DFT results

Q: What does LAK on r2SCAN geometries give for an O atom (bonded to 2 In, 1 Ga and 1 Zn; 3.37 Å from the defect) at interstitial H (charge +1; as a hydroxyl; nearest metals In at 2.5 Å, In at 2.7 Å, Ga at 2.7 Å, Ga at 2.9 Å and In at 3.1 Å) in amorphous InGaZnO4 (remark: such values missed their lab check; a learned potential made the glass; the sign means little, as η is near 1)?
A: The C_Q(¹⁷O) is -1.03 MHz.